Calculated properties

ScInTa2O8 (space group #8) was studied in DFT-LDA (remark: doubtful: it includes the strain energy of another functional's geometry), where its mixing energy relative to ScTaO4 and InTaO4 in the Cmc21 structure equals 13.37 meV atom⁻¹.